First-principles data

an intermediate of the gas-phase protolysis Ta(OH)3Br2 + H2O → Ta(OH)4Br + HBr, singlet, whose only reacting bonds are the old H-O and the new Ta-O | r2SCAN-D4//ωB97X-D3(BJ) (remark: not checked against measurements) | enthalpy relative to the separated reactants at 298 K: -22.1 kJ/mol
entrance-channel complex of the gas-phase In(CH3)3 + SiCl(CH3)3 → In(CH3)2Cl + Si(CH3)4 exchange reaction, spin singlet | PW6B95-D3(BJ)//ωB97X-D3(BJ) (remark: not checked against measurements) | enthalpy relative to the separated reactants at 298 K: -27.8 kJ/mol
pre-reaction complex of the gas-phase silylation MoBr4 + SiHCl3 → Mo(SiCl3)Br3 + HBr, triplet multiplicity | r2SCAN-D4//ωB97X-D3(BJ) (remark: not checked against measurements) | enthalpy relative to the separated reactants at 298 K: 0.0 kJ/mol
intermediate of the gas-phase ligand exchange Ru(MeCp)2 + AlCl3 → Ru(MeCp)Cl + Al(MeCp)Cl2, singlet state, old and new bonds both present | ωB97M-V//ωB97X-D3(BJ) (remark: not checked against measurements) | enthalpy relative to the separated reactants at 298 K: 68.0 kJ/mol
product complex of the gas-phase protolysis Pt(MeCp)(CH3)3 + CH3CH2OH → Pt(CH3CH2O)(CH3)3 + MeCpH, singlet; MeCpH: 1-methylcyclopentadiene | r2SCAN-D4//ωB97X-D3(BJ) (remark: not checked against measurements) | enthalpy relative to the separated reactants at 298 K: 46.9 kJ/mol
reactant complex (RC) of the protolysis Ti(NH2)2Cl2(g) + NH3(g) → Ti(NH2)3Cl(g) + HCl(g), spin singlet | r2SCAN-D4//ωB97X-D3(BJ) (remark: not checked against measurements) | enthalpy relative to the separated reactants at 298 K: -56.9 kJ/mol
product complex of the gas-phase protolysis Al(CH3CH(CH3)O)(CH3)2 + HBr → Al(CH3)2Br + CH3CH(CH3)OH, spin singlet | ωB97M-V//ωB97X-D3(BJ) (remark: not checked against measurements) | enthalpy relative to the separated reactants at 298 K: -131.6 kJ/mol
the reactant complex of the gas-phase oxidative addition IrCp + NH3 → IrH(NH2)Cp, triplet | ωB97M-V//ωB97X-D3(BJ) (remark: not checked against measurements; strong spin-orbit coupling is left out) | enthalpy relative to the separated reactants at 298 K: -159.1 kJ/mol
reactant complex of the gas-phase ligand exchange ScCp3 + AlCl3 → ScCp2Cl + AlCpCl2, spin singlet | r2SCAN-D4//ωB97X-D3(BJ) (remark: not checked against measurements) | enthalpy relative to the separated reactants at 298 K: -112.0 kJ/mol
product complex of the gas-phase reaction Hf(CH3O)(MeCp)2(CH3) + HOSiH2OSiH2OH → Hf(OSiH2OSiH2OH)(CH3O)(MeCp)(CH3) + MeCpH, singlet; path: direct proton transfer from the second OH; second reactant: a molecular model of a pair of neighbouring silanols; surface modeled: silica; MeCpH: 1-methylcyclopentadiene | r2SCAN-D4//ωB97X-D3(BJ) (remark: not checked against measurements) | enthalpy relative to the separated reactants at 298 K: -80.3 kJ/mol
product complex of the gas-phase protolysis Ru(Me-amd)2(CO)2 + CH3OH → Ru(Me-amd)(CH3O)(CO)2 + HMe-amd, singlet; HMe-amd: N,N'-dimethylacetamidine, Me-amd: N,N'-dimethylacetamidinate | r2SCAN-D4//ωB97X-D3(BJ) (remark: not checked against measurements) | enthalpy relative to the separated reactants at 298 K: -61.6 kJ/mol
reactant complex of the gas-phase ligand exchange Rh(Me-amd)(CO)2 + SiH2Cl2 → RhCl(CO)2 + SiH2ClN(C(CH3)(NCH3))(CH3), singlet; Me-amd: N,N'-dimethylacetamidinate | r2SCAN-D4//ωB97X-D3(BJ) (remark: not checked against measurements) | enthalpy relative to the separated reactants at 298 K: -22.7 kJ/mol
entrance-channel complex of the gas-phase W(CH3)3Cl3 + Al(CH3)3 → W(CH3)4Cl2 + Al(CH3)2Cl exchange reaction, spin singlet | PW6B95-D3(BJ)//ωB97X-D3(BJ) (remark: not checked against measurements) | enthalpy relative to the separated reactants at 298 K: -41.5 kJ/mol
gas-phase reactant complex of Ta(N(CH3)2)5 + N2H4 -> Ta(N(CH3)2)4(NH2NH) + HN(CH3)2 (protolysis), spin singlet | r2SCAN-D4//ωB97X-D3(BJ) (remark: not checked against measurements) | enthalpy relative to the separated reactants at 298 K: -52.3 kJ/mol
reactant complex (RC) of the protolysis WBr5(g) + CH3CH2OH(g) → W(CH3CH2O)Br4(g) + HBr(g), total electron spin 1/2 | PBE0-D3(BJ)//ωB97X-D3(BJ) (remark: not checked against measurements; strong spin-orbit coupling is left out) | enthalpy relative to the separated reactants at 298 K: -73.6 kJ/mol
an intermediate of the gas-phase ligand exchange Sc(MeCp)3 + AlCl3 → Sc(MeCp)2Cl + Al(MeCp)Cl2, singlet, with both the old and the new bonds | PBE0-D3(BJ)//ωB97X-D3(BJ) (remark: not checked against measurements) | enthalpy relative to the separated reactants at 298 K: -166.7 kJ/mol
the reactant complex of the gas-phase protolysis RuF5 + CH3CH2OH → Ru(CH3CH2O)F4 + HF, quartet | ωB97M-V//ωB97X-D3(BJ) (remark: not checked against measurements) | enthalpy relative to the separated reactants at 298 K: -169.0 kJ/mol
reactant complex of the gas-phase protolysis Sc(MeCp)3 + CH3OH → Sc(CH3O)(MeCp)2 + MeCpH, singlet; MeCpH: 1-methylcyclopentadiene | PW6B95-D3(BJ)//ωB97X-D3(BJ) (remark: not checked against measurements) | enthalpy relative to the separated reactants at 298 K: -47.4 kJ/mol
intermediate complex in the ligand exchange MoOCl3 + Zn(C2H5)2 → MoO(C2H5)Cl2 + Zn(C2H5)Cl in the gas phase, doublet, with both the old and the new bonds, off the path | ωB97M-V//ωB97X-D3(BJ) (remark: not checked against measurements) | enthalpy relative to the separated reactants at 298 K: -68.1 kJ/mol
post-reaction complex for the gas-phase ligand metathesis TaH3I2 + SiH4 → TaH4I + SiH3I, spin singlet | ωB97M-V//ωB97X-D3(BJ) (remark: not checked against measurements) | enthalpy relative to the separated reactants at 298 K: 43.3 kJ/mol
product complex for the gas-phase protonolysis reaction Hf(CH3O)4 + HBr → Hf(CH3O)3Br + CH3OH, spin singlet | r2SCAN-D4//ωB97X-D3(BJ) (remark: not checked against measurements) | enthalpy relative to the separated reactants at 298 K: -99.7 kJ/mol
entrance-channel complex of the gas-phase WHCl5 + BH3 → WH2Cl4 + BH2Cl exchange reaction, spin singlet | r2SCAN-D4//ωB97X-D3(BJ) (remark: not checked against measurements) | enthalpy relative to the separated reactants at 298 K: -42.9 kJ/mol
product-side complex of the gas-phase protolysis V(N(CH3)2)4 + N2H4 = V(N(CH3)2)3(NH2NH) + HN(CH3)2, total electron spin 1/2 | ωB97M-V//ωB97X-D3(BJ) (remark: not checked against measurements) | enthalpy relative to the separated reactants at 298 K: -32.2 kJ/mol
the reactant complex of the gas-phase ligand exchange TaHF4 + BH3 → TaH2F3 + BH2F, singlet | ωB97M-V//ωB97X-D3(BJ) (remark: not checked against measurements) | enthalpy relative to the separated reactants at 298 K: -141.9 kJ/mol
post-reaction complex for the gas-phase ligand metathesis BBr2CH3 + Al(CH3)3 → BBr(CH3)2 + Al(CH3)2Br, spin singlet | ωB97M-V//ωB97X-D3(BJ) (remark: not checked against measurements) | enthalpy relative to the separated reactants at 298 K: -164.6 kJ/mol
intermediate in the oxidative addition reaction IrCl3 + SiH2Cl2 → IrH(SiHCl2)Cl3 in the gas phase, total spin 1, having the pre-existing bonds as well as the new ones | ωB97M-V//ωB97X-D3(BJ) (remark: not checked against measurements; strong spin-orbit coupling is left out) | enthalpy relative to the separated reactants at 298 K: -67.6 kJ/mol
product complex of the gas-phase ligand exchange MoO2I2 + Al(N(CH3)2)3 → MoO2(N(CH3)2)I + Al(N(CH3)2)2I, spin singlet | r2SCAN-D4//ωB97X-D3(BJ) (remark: not checked against measurements) | enthalpy relative to the separated reactants at 298 K: -215.7 kJ/mol
an intermediate of the gas-phase ligand exchange CuI + BCl3 → CuCl + BCl2I, singlet, with both the old and the new bonds | ωB97M-V//ωB97X-D3(BJ) (remark: not checked against measurements) | enthalpy relative to the separated reactants at 298 K: -25.4 kJ/mol
reactant complex of the gas-phase protolysis Ti(N(CH3)2)2Cl2 + N2H4 → Ti(N(CH3)2)2(NH2NH)Cl + HCl, spin singlet | ωB97M-V//ωB97X-D3(BJ) (remark: not checked against measurements) | enthalpy relative to the separated reactants at 298 K: -62.4 kJ/mol
product complex of the gas-phase ligand exchange Al(CH3)2Cl + Al(N(CH3)2)3 → Al(N(CH3)2)(CH3)Cl + Al(N(CH3)2)2(CH3), spin singlet | r2SCAN-D4//ωB97X-D3(BJ) (remark: not checked against measurements) | enthalpy relative to the separated reactants at 298 K: -248.2 kJ/mol
the product complex of the gas-phase ligand exchange MoCl5 + In(CH3)3 → Mo(CH3)Cl4 + In(CH3)2Cl, doublet | ωB97M-V//ωB97X-D3(BJ) (remark: not checked against measurements) | enthalpy relative to the separated reactants at 298 K: -167.1 kJ/mol
the reactant complex of the gas-phase protolysis Ta(CH3)3Cl2 + HBr → Ta(CH3)2BrCl2 + CH4, singlet | r2SCAN-D4//ωB97X-D3(BJ) (remark: not checked against measurements) | enthalpy relative to the separated reactants at 298 K: -9.8 kJ/mol